formula  space group  system  method  result
In2GaNAs2  P3m1, no. 156  -  PBEsol  density of states within about 0.2 eV of the Fermi level 0.109 states/eV per atom; shear modulus (Hill average) 30.72 GPa; Young's modulus (Hill average) 80.85 GPa; elastic constant C11 116.2 GPa; elastic constant C12 48.98 GPa; elastic constant C13 45.08 GPa
ordered W0.5Mo0.5C  R-3m, no. 166  in the unit cell of TaMoC2  SCAN  density of states within about 0.2 eV of the Fermi level 0.572 states/eV per atom; mean Fermi velocity 6.272 10⁵ m/s
LiNi2Sn  Fm-3m  -  TPSS  density of states within about 0.2 eV of the Fermi level 0.631 states/eV per atom; mean Fermi velocity 5.249 10⁵ m/s
chromium zirconium vanadium carbide Cr4ZrVC4  C2/m, no. 12  -  PBE  density of states within about 0.2 eV of the Fermi level 0.820 states/eV per atom; spin polarisation near the Fermi level 3.23 %; largest spin moment on one atom 0.863 μB